formula  symmetry  system  method  remark  result
rhombohedral ordered Si0.5Ge0.5 (10-10)  R-3m  hydrogen-terminated film, 5.7 Å thick  DFT (PBE)  -  E_surf with the bulk solid and H2 molecules as reference states 0.341 J/m²
monoclinic Sn3HfS8  C2/m  2D slab, 1 layer thick  DFT (PBE)  doubtful: it includes the strain energy of another functional's geometry  formation enthalpy -0.60 eV per atom